DFT results

In₂CdRh₃ (P-3m1, trigonal) was studied in PBEsol with the coupling to phonons, where its Sommerfeld coefficient equals 2.47 mJ/(mol K²).